{"compound": "the Σ3 (22-1)/(001)[1-10] asymmetric tilt grain boundary in diamond-cubic C", "method": "r²SCAN", "remark": "from thin grains and few k-points, so it can be tenths of an eV off; the two grains' band edges are offset, which narrows the gap; a lower structure may exist", "topmost occupied level with respect to the bulk VBM [eV]": -0.08, "lowest empty level relative to the bottom of the bulk conduction band [eV]": -2.54}
{"compound": "the (021) twin boundary in monoclinic HfO2", "method": "GGA-PBEsol", "remark": "from thin grains and few k-points, so it can be tenths of an eV off", "topmost occupied level with respect to the bulk VBM [eV]": -0.11, "lowest empty level relative to the bottom of the bulk conduction band [eV]": 0.03}
{"compound": "Σ99 (557)[1-10] symmetric tilt grain boundary in diamond-cubic Si", "method": "r²SCAN", "remark": "from thin grains and few k-points, so it can be tenths of an eV off; a lower structure may exist; the cell has a built-in field; may depend on the cell's size", "topmost occupied level with respect to the bulk VBM [eV]": -0.14, "lowest empty level relative to the bottom of the bulk conduction band [eV]": 0.03}